Calculated properties

At the DFT-PBEsol level, rhombohedral Fe4CoAl2 (R-3m, rhombohedral) (remark: doubtful: the average over energy may be far from the value at the Fermi level itself, and can even change the other way) shows a density of states within about 0.2 eV of the Fermi level of 0.885 states/eV per atom.

According to DFT (LDA), orthorhombic TiAgCoCu (Pmmm, orthorhombic) (on the lattice of TiRhCoCu) has a density of states within about 0.2 eV of the Fermi level of 1.073 states/eV per atom, a mean Fermi velocity of 2.024 10⁵ m/s and a largest spin moment on one atom of 0.000 μB.